Calculated properties

Compound; Space group; Case; Theory; Remark; Result
bilayer of GaSe-type GaInTe2 (Te-Ga-In-Te from the bottom) on GaSe-type GaInTe2 (Te-In-Ga-Te from the bottom) in AbbA CbbC stacking; -; stacking notation starts at the bottom, capitals mark anions; r2SCAN+rVV10; not checked against measurements; "vacuum-aligned VBM (upper-side vacuum as zero, at 0.12 of the Γ-to-K path) -5.235 eV; layer-projected weight of the valence band maximum (VBM) on layer 1 from the bottom 50 %; layer-projected weight of the valence band maximum (VBM) on layer 2 from the bottom 50 %; conduction band minimum at M relative to the top vacuum level -4.120 eV; layer-resolved CBM weight (layer 1, numbered bottom to top) 50 %; layer-resolved CBM weight (layer 2, numbered bottom to top) 50 %"
a-InGaZnO (In:Ga:Zn = 5:1:6); -; "O atom (bonded to 4 Zn; 3.80 Å from the defect) at an O vacancy (charge +2; the missing O was bonded to 1 In, 1 Ga and 2 Zn; nearest metals Zn at 1.9 Å, Zn at 2.2 Å, Ga at 2.4 Å, In at 2.6 Å and Zn at 3.1 Å)"; HSE06 on r2SCAN geometries; "such values missed their lab check; a learned potential made the glass"; C_Q (e²qQ/h) of ¹⁷O 1.58 MHz
gaseous AlMe(acac); -; name: (acetylacetonato)(methyl)aluminium; CCSD(T)//ωB97X-D3(BJ); "not checked against measurements; a ground state's spin is unsure"; "electron affinity E(optimized neutral) − E(optimized anion) 0.85 eV; vertical detachment energy of the anion 1.12 eV"
substitutional S on the O site near the interface of amorphous HfO2 on monolayer WS2; -; at a depth of 6.0 Å in amorphous HfO2 from interface 1, 3-fold coordinated by Hf; r2SCAN+rVV10; "one site in one model; a metastable level in HSE06; the same calculation in HSE06 missed its lab check"; Fermi level at the +2/+1 charge-state crossover, relative to the monolayer WS2 VBM 0.75 eV
cubic ruthenium monosilicide; Pm-3m, #221; germanium diffusion via vacancies, Si-site substitutional–vacancy pair, vacancy also on the Si site; PBEsol on r2SCAN geometries; not checked against measurements; Eb(solute–vacancy), with Eb > 0 for attraction 0.06 eV
H loss from Si2H6* to form SiH3SiH2* and H* on the Si-terminated (111) facet of C54-type TiSi2 already bearing 15.4 F adatoms per nm²; -; slab cell with a surface area of 1.36 nm²; harmonic transition-state theory on r2SCAN+rVV10//rev-vdW-DF2; "the same calculation in rev-vdW-DF2 missed its lab check on clean surfaces' barriers; the surface itself rearranges; the layer rearranges into a lower form than its reference; it may split as it lands; the layer has a lower arrangement that the search missed; counts from the reactant's rearranged layer; the top may be too high, as its layer is in a higher form than the reactant's; may include a further rebuilding of the surface"; "lg(k_fwd/s⁻¹) at 200 °C -4.3; lg(k_fwd/s⁻¹) at 300 °C -1.6; lg(k_fwd/s⁻¹) at 400 °C 0.3"
cubic indium phosphide; F-43m, #216; P-site O in the core of the 90° P-core Shockley partial, Burgers vector 1/6⟨112⟩, line along ⟨110⟩, glide plane (111), core structure: glide set, with the double-period reconstruction, one defect per 16.7 Å of line; HSE06 on r2SCAN geometries; not checked against measurements; "stable q (core site, EF − EV = Eg/2) -1 e; thermodynamically stable defect charge state in bulk, midgap Fermi level 1 e; bulk defect level (+1/0) above Ev 1.14 eV"
aqueous cleavage of the Si-O bond of Si(OH)3-OPO(OH)2 (a cluster model of phosphosilicate glass) by HF with H3PO4; -; associative route in 1 M pre-associated etchant with 3 extra explicit solvent waters; ωB97M-V/C-PCM//B3LYP-D4; this method missed its lab check; "Gibbs free energy of activation ΔG‡ at 25 °C for the greatest climb from the reactants or any previously reached minimum 51.4 kJ/mol; lg(k/s⁻¹) per bond from Eyring theory at 25 °C and c(preassociated etchant) = 1 mol/L 3.8"
In_Si near the a-SiO2/a-InGaZnO4 interface; -; at a depth of 2.1 Å in amorphous SiO2 from interface 1, 4-fold coordinated by O; HISS; "one site in one model; includes a wider rearrangement of the stack; involves a charge at which the stack's own anions bond to each other; not converged with the cell's size; its depth differs with its charge; the same calculation in HSE06 missed its lab check"; effective correlation energy U_eff at charge state 0 0.14 eV
an α-In2Se3-type monolayer of Ga2Se2Te (Se-Ga-Se-Ga-Te from the bottom); -; the polar form is the one with its fourfold metal below, uniform polarization reversal at fixed lattice; r2SCAN+rVV10; "not checked against measurements; the gap closes away from the polar form, so it's sensitive to the k-mesh"; "polar-to-reversed switching barrier 42.43 meV per 5-atom cell; backward polarization reversal barrier from the reversed form 19.52 meV per 5-atom cell"
cubic diamond (carbon); -; V_{C}–Be_{C} complex, charge +1, spin 1/2, about Cs symmetry, nucleus: Be with 6 C at 1.95 to 2.07 Å, part of the defect, 2.03 Å from the atom with the most spin; DD-PBE0 on HSE06 geometries; may not be the lowest state of this charge; "isotropic part of the beryllium-9 hyperfine coupling tensor 3.16 MHz; dipolar hyperfine coupling constant T of ⁹Be (A∥ = a_iso + 2T) -3.05 MHz; ⁹Be nuclear quadrupolar coupling constant CQ 1.15 MHz; Voronoi atomic spin population ρ 0.129 electrons"
prereaction complex for gas-phase formation of AlHCl2 and CH4 from AlH(CH3)Cl and HCl by protonolysis; -; spin multiplicity 1; ωB97X-D3(BJ); -; "ΔS(298 K, 1 bar) relative to separated reactants -119.8 J/(mol K); Hirshfeld charge of the first reactant fragment -0.21 e"
β-Si3N4(0001) covered with NH2 (6.0 nm⁻²) and NH (6.0 nm⁻²); -; band of the rock of NH2 bonded to Si (5 modes per cell) at the reacting site before the step N-H* + Hf(NEtMe)4 → N-Hf(NEtMe)3* + HNEtMe, 1.5 nm² per periodic cell; rev-vdW-DF2; not checked against measurements; IR intensity per cell with the field normal to the surface 6.0 km/mol
fluorinated m-HfO2(-111) with 18.3 F/nm²; -; "reaction Hf* + 4 F* + 2 H(Me2amd)(g) → Hf vacancy + HfF2(Me2amd)2(g) + 2 HF(g) (Me2amd = N,N'-dimethylacetamidinate) at a top Hf atom (originally bonded to 6 F; already out on the surface, 6.3 Å from its lattice site), on a reconstructed surface, cell area 1.31 nm²"; RPBE//r2SCAN+rVV10; "r2SCAN+rVV10 missed its lab check on which materials etch; the surface has many rebuilt forms, and lower ones may exist; the surface is metastable, as it has a lower form"; overall reaction energy, normalized per atom removed 2.13 eV
an extra Sc atom in organosilicate glass (SiCOH) with two methyl groups to three Si; -; mean over cells' lowest sites; r2SCAN+rVV10 on r2SCAN geometries; "not checked against measurements; the glass is a bond-switching model"; "(2+/1+) double donor level above the valence band 1.93 eV; (1+/0) donor level above the valence band 4.55 eV"
reaction Rh(Me-amd)(CO)2* → Rh(Me-amd)(CO)* + CO* on Rh(111) precovered with 11.4 Al per nm²; -; 1.57 nm² cell, Me-amd: N,N'-dimethylacetamidinate; RPBE//rev-vdW-DF2; "the surface itself rearranges; the layer rearranges into a higher form than its reference, and a lower one may exist; an adsorbed state may be short-lived; it may split as it lands; the layer has a lower arrangement that the search missed; the barrier may be far too high, as the path may not begin at the reactant's lowest pose; the search may have missed a lower arrangement of the layer; only an estimate, as no saddle converged"; Ea from the adsorbed reactant 0.74 eV
Mo(110), with half a layer of O in threefold hollows (2×1); -; "C atom (in C13H17HfO; bonded to 3 H and C; 3.0 Å above the adsorbate-free surface's top heavy atom) of reacted Hf(MeCp)2Me(OMe) (split into C13H17HfO (on Mo and O) and CH3 (on Mo)), coverage 0.55 per nm²"; RPBE ΔSCF on r2SCAN+rVV10 geometries; "not checked against measurements; other products may be lower"; core-level C 1s binding-energy shift (relative to C bonded to 3 H and C in gaseous Hf(MeCp)2Me(OMe), after adding the adsorbate-free surface's work function) -0.37 eV
clean Ni(111); -; ordered monolayer of the phosphonic acid C11H26NO3P (R-PO(OH)2 → RPO3H* + ½ H2, R = 11-aminoundecyl), 3.21 × 10¹⁴ molecules/cm², 1 per cell; rev-vdW-DF2; "this kind of calculation missed its lab check; such tilts were far too large"; chain tilt angle from the surface normal 57 deg
reaction Ni(iPr-amd)2* → Ni(iPr-amd)* + iPr-amd* on Al/Ni-terminated NiAl(110) precovered with 4.9 C2H5 per nm²; -; 1.64 nm² cell, iPr-amd: N,N'-diisopropylacetamidinate; RPBE//rev-vdW-DF2; "the barrier may be too high, as the path starts above the reactants' lowest state; the clean surface was searched harder than the layer; it binds differently on the clean surface"; transition-state destabilisation relative to the clean surface, both energies referenced to the gas (positive = less stable) 3.44 eV
aqueous cleavage of the Si-O bond of Si(OH)3-OAs(OH)2 (a cluster model of arsenic-doped oxide) by two HF; -; associative route in 1 M pre-associated etchant with 3 extra explicit solvent waters; LC-ωPBE-D3(BJ)/SMD//B3LYP-D4; this method missed its lab check; "Gibbs free energy of activation ΔG‡ at 25 °C for the greatest climb from the reactants or any previously reached minimum 57.7 kJ/mol; lg(k/s⁻¹) per bond from Eyring theory at 25 °C and c(preassociated etchant) = 1 mol/L 2.7"
clean tetragonal W2N(001) with the β-Mo2N structure; -; ordered monolayer of the thiol C6H6S (R-SH → RS* + ½ H2, R = phenyl), 3.64 × 10¹⁴ molecules/cm², 2 per cell; BEEF-vdW on rev-vdW-DF2 geometries; "not checked against measurements; the uncoated surface has a lower, rebuilt form; a ring has leant over, and binds through its carbons"; SAM formation energy per molecule vs the unfunctionalized surface and gas-phase precursor (negative if exothermic) -1.97 eV
wurtzite gallium nitride; P63mc, #186; F_{i}–Fe_{Ga} complex, charge -1, spin 5/2, about Cs symmetry, nucleus: N with 3 Ga at 1.90 to 1.99 Å and 1 Fe at 2.04 Å, 2.04 Å from the atom with the most spin, mean of 2 alike; HSE06; -; "smallest-magnitude principal value of the ¹⁴N hyperfine tensor 4.14 MHz; ¹⁴N A-tensor eigenvalue of intermediate magnitude 4.60 MHz; principal ¹⁴N hyperfine coupling constant of largest magnitude 8.41 MHz; core polarisation term of the ¹⁴N isotropic HFCC -1.45 MHz"
tetragonal (P42/nmc) HfO2 with Y on 6.25% of the cation sites and compensating vacancies on 1.56% of the O sites, with the dopants filling adjacent cation planes in turn, normal to the polar phase's b axis; -; stress-free, Hf30Y2O63 cell; HSE06; "the same calculation in r2SCAN+rVV10 missed its lab check; the tetragonal cell is distorted, and is tetragonal only on average; the cell is held, and may deform if free; functionals disagree widely"; "orientationally averaged static dielectric constant, clamped cell 55.6; smallest principal value of εr^S (static) 20.7; median principal value of the static relative permittivity tensor, constant strain 49.5; maximum principal value of the clamped static dielectric tensor (constant strain) 96.5"
Al8SbAs7; F-43m; Br on As's site, an ordered alloy, on the 24g site with 4 Al neighbours at a mean 2.47 Å; HSE06; -; "distance between Br and its nearest neighbor Al in the +2 charge state 2.71 Å; bromine displacement from the lattice site in the +2 charge state 0.04 Å; distance between Br and its nearest neighbor Al in the 0 charge state 2.50 Å; bromine displacement from the lattice site in the 0 charge state 0.88 Å"
polar orthorhombic (Pca21) Hf0.5Zr0.5O2 with Y on 6.25% of the cation sites and Ta on 6.25% of the cation sites; -; (001) epitaxial film, biaxial strain of -2%, alloy modelled by one Hf14Zr14Y2Ta2O64 SQS, spatially uniform switching by oxygen transit through the metal planes, via Pbcm; LDA; not checked against measurements; "transition-state energy for polarization switching, relative to the initial polar state 126.2 meV per formula unit; energy offset of the reversed-polarization state from the starting state, without dopant migration -0.4 meV per formula unit; Psp (half the switching charge along c) 67.0 μC cm⁻²"
monoclinic IGZO; P2/m, #10; N_{O}–N_{O} complex, Ga and Zn ordered in rows, charge -1, spin 1/2, on the O site with 2 Ga and 2 Zn at a mean 2.03 Å and the O site with 2 Ga and 2 Zn at a mean 2.03 Å, about C1 symmetry, nucleus: Ga with 2 N at 1.87 to 1.94 Å and 2 O at 1.90 to 1.98 Å, 1.94 Å from the atom with the most spin; PBEsol on HSE06 geometries; -; "nuclear quadrupole coupling constant (NQCC) of gallium-69 -37.6 MHz; Voronoi atomic spin population ρ -0.005 electrons"
O vacancy filled by one H in amorphous In-Hf-Zn oxide, In:Hf:Zn atomic ratio 3:1:2; -; averaged over sites; HSE06 (relaxed in HSE06); "a learned potential made the glass; not checked against measurements"; "reaction energy per H for filling the vacancy from H2 gas (negative = favorable), charge state 0 when empty and +1 when filled, Fermi level at the CBM -0.29 eV; reaction energy per H for filling the vacancy from H2 gas (negative = favorable), charge state +2 when empty and +1 when filled, Fermi level at the CBM -0.47 eV"
interstitial O in amorphous In-Zn-O with an In/Zn atomic ratio of 1/5; -; -; r2SCAN; "a learned potential made the glass; not checked against measurements; it may sooner change its charge at most sites; a lower hop is often missed"; "standard deviation over sites of the lowest single-hop barrier (charge -2, the spare oxide ion moves on) 0.38 eV; standard deviation over sites of the lowest single-hop barrier (charge 0, the O-O bond passes to another pair of O) 0.19 eV"
tetragonal N2TaTi; I41/amd, #141; oxygen trapped by the nitrogen vacancy, O surrounded by 3 Ta + 3 Ti + 2 N, incl. vacancy formation, μ_O from gaseous O2, μ_N of the removed atom from elemental N; r2SCAN; "not checked against measurements; the real crystal is probably full of vacancies, unlike this ideal one"; "solution energy without ZPE correction -1.47 eV; dissolution energy including zero-point vibrational energy -1.46 eV"
the transition state of the gas-phase ligand exchange Ir(Me-amd)(CO)2 + Si2H6 → IrH(CO)2 + CH3NC(CH3)N(CH3)SiH2SiH3; -; "singlet path, step 2 of 2; Me-amd: N,N'-dimethylacetamidinate"; ωB97X-D3(BJ); -; "absolute value of the imaginary frequency 65 cm⁻¹; additional inter-reactant Ir–Si bond distance 2.41 Å; bond order (Mayer) of the additional Ir···Si bonding interaction between the reactants 0.68; Hirshfeld charge of the first reactant fragment 0.15 e"
gallium zinc oxide (amorphous, 1 Ga per 2 Zn); -; "O atom (neighbours Ga at 1.82 Å (which has 3 O), Zn at 1.97 Å (5 O), Zn at 2.04 Å (4 O); 2.98 Å from the defect) at an O vacancy holding one H (charge 0; as H on metal; the missing O was bonded to 1 Ga and 2 Zn; nearest metals Zn at 1.2 Å, Ga at 1.7 Å, Zn at 2.5 Å, Zn at 3.3 Å and Ga at 3.4 Å)"; LAK on r2SCAN geometries; "not checked against measurements; a learned potential made the glass; it may ionize in a larger cell; this form is never the stable one in HSE06"; "one-third of the trace of the ¹⁷O hyperfine tensor -55.8 MHz; oxygen-17 principal hyperfine parameter A of smallest magnitude -44.2 MHz; ¹⁷O HFC tensor principal value of intermediate magnitude -44.6 MHz; principal value of A(¹⁷O) with the largest magnitude -78.8 MHz"
hexagonal niobium disilicide; P6222, #180; unsupported (10-10) film with a thickness of 0.37 nm, made, 5 atomic layers, symmetric Si termination, as-cut d12 = 0.66 Å to the subsurface Si layer, T = 300 K, I ∥ [0001]; PBEsol on rescaled r2SCAN geometries; not checked against measurements; "ballistic conductance divided by width (Gb/W) 1.84 G₀/nm; area-normalized ballistic conductance 0.387 ×10¹⁵ S/m²; ballistic conductance per unit area relative to bulk 1.10; conductivity normalised by its bulk value at the same constant τ 1.23"